Computed values

| compound | space group | functional | result |
|---|---|---|---|
| NaSn2VBr8 | P2/m | r2SCAN+U+rVV10 shifted to the HSE06 gap | refractive index n (λ → ∞) 2.21; optical permittivity ε_opt 4.87; real part of the complex refractive index at 589 nm 2.34; Δn (long-wavelength limit) 0.139; double refraction for 589 nm light 0.197; photon energy at which the direct absorption coefficient reaches 1 μm⁻¹ 1.88 eV |
| orthorhombic RbNd2CuSeS3 | Cmcm, no. 63 | r2SCAN+rVV10 shifted to the HSE06 gap | refractive index n (λ → ∞) 2.44; optical permittivity ε_opt 5.94; real part of the complex refractive index at 589 nm 2.62; Δn (long-wavelength limit) 0.168; double refraction for 589 nm light 0.259; photon energy at which the direct absorption coefficient reaches 1 μm⁻¹ 1.95 eV |
| herbertsmithite (Cu3Zn(OH)6Cl2) | - | r2SCAN shifted to the HSE06 gap | refractive index n (λ → ∞) 1.79; optical permittivity ε_opt 3.21; real part of the complex refractive index at 589 nm 1.83; Δn (long-wavelength limit) 0.076; double refraction for 589 nm light 0.097; Vd 27 |
| rhombohedral C12H24N3O12Sm | R3, no. 146 | r2SCAN+rVV10 shifted to the HSE06 gap | refractive index n (λ → ∞) 1.62; optical permittivity ε_opt 2.61; real part of the complex refractive index at 589 nm 1.63; Δn (long-wavelength limit) 0.041; double refraction for 589 nm light 0.040; Vd 57 |
| orthorhombic Mn3TeO8 | Cmc21, no. 36 | r2SCAN+U shifted to the HSE06 gap | refractive index n (λ → ∞) 2.21; optical permittivity ε_opt 4.90; real part of the complex refractive index at 589 nm 2.34; Δn (long-wavelength limit) 0.122; double refraction for 589 nm light 0.133; photon energy at which the direct absorption coefficient reaches 1 μm⁻¹ 2.74 eV |
| monoclinic PbSiSe3 | C2/m, no. 12 | r2SCAN+rVV10 shifted to the HSE06 gap | refractive index n (λ → ∞) 2.73; optical permittivity ε_opt 7.43; real part of the complex refractive index at 589 nm 2.99; Δn (long-wavelength limit) 0.189; double refraction for 589 nm light 0.253; photon energy at which the direct absorption coefficient reaches 1 μm⁻¹ 2.90 eV |
| NaMoO2(AsO4) | Pca21 | r2SCAN shifted to the HSE06 gap | refractive index n (λ → ∞) 1.89; optical permittivity ε_opt 3.58; real part of the complex refractive index at 589 nm 1.94; Δn (long-wavelength limit) 0.110; double refraction for 589 nm light 0.115; Vd 25 |
| LaTa2O5N | P21 | r2SCAN shifted to the HSE06 gap | refractive index n (λ → ∞) 2.28; optical permittivity ε_opt 5.18; real part of the complex refractive index at 589 nm 2.36; Δn (long-wavelength limit) 0.173; double refraction for 589 nm light 0.217; Vd 21 |